Calculations on alpha-boron with r2SCAN yield a VB1–VB2 splitting of 1.81 eV.
Calculations on C30H28O4S4 (P-1, no. 2) with r2SCAN+rVV10 yield a VB1–VB2 splitting of 0.00 eV.